Calculated properties

formula	case	method	remark	lattice parameter a [Å]	c [Å]
Be,O-codoped wurtzite Al0.67Sc0.33N with 8.33% of the cation sites occupied by Be and 8.33% of the anion sites by O	fully relaxed Al28Sc16Be4N44O4 supercell, one special quasi-random structure	r2SCAN	not checked against measurements	3.258	4.968